First-principles data

Q: What does DD-PBE0 on r²SCAN+rVV10 geometries give for the Ruddlesden-Popper phase Sr3Ti2O7 with 4 Pb substituted for Sr in a cell of 2 formula units (most stable of the configurations tested, unstressed C2/m structure) (remark: not checked against measurements; functionals give different space groups)?
A: The computed band gap is 3.5 eV.

Q: What does r²SCAN ΔSCF give for the H interstitial complexed with the N interstitial in 4H-carborundum (4H polytype, charge 0, on the C site with 4 Si at 1.88 to 1.90 Å, atom: N with 1 C at 1.41 Å and 2 Si at 1.69 to 1.70 Å, part of the defect) (remark: such values missed their lab check)?
A: The core-level N 1s binding-energy shift (relative to N on C's site at charge +1) is -2.20 eV, the initial-state part of the N 1s shift (relative to N on C's site at charge +1) is -2.65 eV and the final-state (screening) part of the N 1s shift (relative to N on C's site at charge +1) is 0.45 eV.

Q: What does r²SCAN+rVV10 give for the reaction HfCp(NMe2)3 → C11H22HfN3* + H* (by C-H scission; HfCp(NMe2)3 = (cyclopentadienyl)tris(dimethylamido)hafnium) at a full inhibitor layer of diethyl sulfide (bound by Et2S → C2H5S* + C2H5*; 2.7 per nm²), less one molecule per cell, on clean W(110) surface (lateral cell area: 1.48 nm²) (remark: an unconfirmed saddle; the inhibitors move aside, over an unknown barrier)?
A: The Bader charge of the reacting C atom at the transition state is -0.60 e and the Bader charge of the reacting H atom at the transition state is -0.17 e.

Q: What does r²SCAN with HSE06 band edges give for Zr-site Er in tetragonal zirconium(IV) oxide (P4_2/nmc) (remark: a further charge may be stable; this method missed its lab check)?
A: The only stable charge is -1 e.

Task: estimate the r²SCAN+rVV10 result for the reaction H* + H* → H2(g) (recombinative desorption) at facing atoms of two dimer rows (Si-H and Ge-H) on otherwise uncovered silicon (001) surface with 2×1 periodicity (2.36 nm² slab cell) (remark: not checked against measurements; a bare dimer is flat rather than buckled in some state; a state with two lone dangling bonds may have a lower, spin-polarized form).
Answer: reaction energy (to the separated products) 1.48 eV

Task: estimate the ωB97M-V//ωB97X-D3(BJ) result for gaseous WHF4 (name: tetrafluorohydridotungsten).
Answer: W 5d share of the extra electron's orbital in the relaxed anion 78 %, F 2p share of the extra electron's orbital in the relaxed anion 18 % and root-mean-square radius of the extra electron's orbital in the relaxed anion 1.3 Å

Task: estimate the ωB97M-V/SMD//B3LYP-D4 result for the intermediate in the aqueous cleavage of the Ge-Si bond of GeH-Si at a corner of a ten-atom cage cut from silicon and capped with H, as on a (111) face, with Si elsewhere (a cluster model of SiGe) by F⁻ (3 further explicit waters, etchant at 1 mol/L, direct path with no adduct; at this point: with the bond broken and a new group on the center).
Answer: intrinsic atomic orbital charge on the central Ge 0.51 e and intrinsic atomic orbital charge on the leaving Si -0.31 e

Task: estimate the PBEsol ΔSCF on r²SCAN+rVV10 geometries result for a C atom (in C2H7N, which has no bond to the surface; bonded to 3 H and N; one of 2 alike) of reacted Sn(NMe2)4 (split into C6H20N3Sn (with H2 from the slab, with no bond to the surface) and C2H7N (with H from the slab, with no bond to the surface)) on TiN(111), with a full layer of O in the places of the next N, and H on one O in three (coverage 1.08 per nm²) (remark: its lab check passed, but had no case like this; an idealized termination; other products may be lower; the hole is probably overscreened in this small cell).
Answer: core-level C 1s binding energy (from the Fermi level, calibrated to one measured line) 286.07 eV

Q: What does DFT-r2SCAN give for Si-site C complexed with a vacant O site in alpha-quartz silicon(IV) oxide (P3_221) (charge +2, C1 symmetry, local vibrational mode: the 2nd highest of 2 found about its light atoms) (remark: further local modes may be missing)?
A: The share of the mode's kinetic energy (on the defect's C) is 0.67, the share of the mode's kinetic energy (on an O 1.29 Å from the defect's C) is 0.16, the share of the mode's kinetic energy (on an O 1.28 Å from the defect's C) is 0.11 and the angle of the motion from the c axis (for the defect's C) is 57 degrees.

Q: What does r²SCAN-D4/SMD//B3LYP-D4 with no outer waters give for [Co(H2O)6]²⁺ + C2H3N3 ⇌ [Co(C2H3N3)(H2O)5]²⁺ + H2O in water (ligand, in any protonation state: 1,2,4-triazole) (remark: the same calculation in ωB97M-V/SMD missed its lab check; the method's mean absolute error on like measurements is 8.8 log units)?
A: The log10 of the binding constant at 25 °C is 2.1.

Task: estimate the a collision-limit estimate on PBE0-D3(BJ) result for the gas-phase reaction Hf(OMe)3(OEt) → Hf(OMe)2(OEt) + OMe (remark: not checked against measurements).
Answer: log10 of an upper bound on the high-pressure rate constant in s⁻¹ (200 °C) -31.2, log10 of an upper bound on the high-pressure rate constant in s⁻¹ (300 °C) -22.2 and log10 of an upper bound on the high-pressure rate constant in s⁻¹ (400 °C) -15.9

Q: What does rev-vdW-DF2 give for the reaction SiHF* → SiF* + H* on Si/Ti-terminated C54-TiSi2(131) (axes a < b < c) (remark: this method missed its lab check)?
A: The activation barrier from the adsorbed reactant is 0.39 eV.